{"formula": "PdHf8Ge4Te8", "sg": "R3m, No. 160", "xc": "DFT-r2SCAN", "modulus of elasticity in shear [GPa]": 20, "elastic modulus [GPa]": 51}
{"formula": "Ag7Au11In2", "sg": "R-3m, No. 166", "xc": "DFT-r2SCAN", "modulus of elasticity in shear [GPa]": 22, "elastic modulus [GPa]": 62}